Simulation summary

r2SCAN predicts that AlSb3Nb4O16 (P1, No. 1) has a formation energy per atom of -2.4 eV/atom.
PET-OMAD-S (machine-learned potential) predicts that Ta3Mo5 (Im-3m, No. 229) has a formation energy per atom of -0.1 eV/atom.
SevenNet-0 (machine-learned potential) gives InGa2AlP4 (R3m) a formation energy per atom of -0.4 eV/atom.
r2SCAN predicts that Ca2La2Rh (P4/mmm) has a formation energy per atom of -0.3 eV/atom.
HSE06 predicts that MgScPtAu (F-43m) has a formation energy per atom of -1.0 eV/atom.
r2SCAN gives RuCuIr2 (Fm-3m, No. 225) a formation energy per atom of 0.3 eV/atom.
optB88-vdW gives IrPt2Ag (Pmmm, No. 47) a formation energy per atom of 0.1 eV/atom.
PBEsol predicts that Zr2Fe2Sn (Cmmm, No. 65) has a formation energy per atom of -0.4 eV/atom.
PBEsol gives SrAuAs (P6_3/mmc, No. 194) a formation energy per atom of -0.9 eV/atom.
r2SCAN+D3(BJ) predicts that HfMoS4 (Pm) has a formation energy per atom of -1.2 eV/atom.
r2SCAN-L predicts that Cd3BeSeTe3 (Pmm2, No. 25) has a formation energy per atom of -0.5 eV/atom.
WC gives TiSi2O6 (P-31m) a formation energy per atom of -2.9 eV/atom.
PBEsol gives Cu3AlNi2 (P3m1, No. 156) a formation energy per atom of 0.0 eV/atom.
PET-OMat-S (machine-learned potential) predicts that ordered CdS0.5Se0.5 (Pmn2_1, No. 31) has a formation energy per atom of -0.6 eV/atom.
PET-OMat-S (machine-learned potential) gives KLi2P (R-3m, No. 166) a formation energy per atom of -0.6 eV/atom.
SG4 gives Ti4ZrV3C4 (R3m, No. 160) a formation energy per atom of -0.6 eV/atom.
LDA gives AlB3PNAs2 (Cm, No. 8) (remark: doubtful: it includes the strain energy of another functional's geometry) a formation energy per atom of 0.0 eV/atom.
LDA gives MgHfAu2Si2 (P-6m2, No. 187) (remark: doubtful: it includes the strain energy of another functional's geometry) a formation energy per atom of -0.6 eV/atom.
LAK predicts that TiTaRu4Al2 (P4/mmm, No. 123) has a formation energy per atom of -0.9 eV/atom.
PBEsol+D3(BJ) predicts that LaAgZnIn (F-43m, No. 216) (remark: doubtful: it includes the strain energy of another functional's geometry) has a formation energy per atom of -0.4 eV/atom.
HSE06+D3(BJ) gives ordered In0.5Ga0.5BiS (Cm, No. 8) a formation energy per atom of -0.4 eV/atom.
r2SCAN gives chalcopyrite MgSiAs2 a formation energy per atom of -0.4 eV/atom.
r2SCAN gives ordered Na0.5Li0.5SrCl3 (R3, No. 146) a formation energy per atom of -2.5 eV/atom.
LDA predicts that La2SeO5 (Aem2, No. 39) (remark: doubtful: it includes the strain energy of another functional's geometry) has a formation energy per atom of -2.9 eV/atom.